bare cubic TaN(100), recoil ejection of N from the surface, kick 50° from the outward normal at a random open azimuth to the N atom, which has 5 N-Ta bonds to the surface and is outermost, 0.77 nm² cell at 0 K, one trajectory after a recoil of 11.22 eV / r2SCAN molecular dynamics / magnetic moment within the N's atomic spheres (at 6.67 fs): 0.01 μB / magnetic moment within the N's atomic spheres (at 13.05 fs): 0.01 μB / magnetic moment within the N's atomic spheres (at 19.12 fs): 0.60 μB / magnetic moment within the N's atomic spheres (at 28.3 fs): 1.17 μB / magnetic moment within the N's atomic spheres (at 39.39 fs): 1.53 μB / magnetic moment within the N's atomic spheres (at 55.92 fs): 1.73 μB